Computed values

| compound | space group | case | theory | remark | shortest Mg–O separation, defect charge -2 [angstrom] |
|---|---|---|---|---|---|
| ZrO2 | Pca21 | interstitial Mg | r²SCAN | this charge state isn't settled | 1.92 |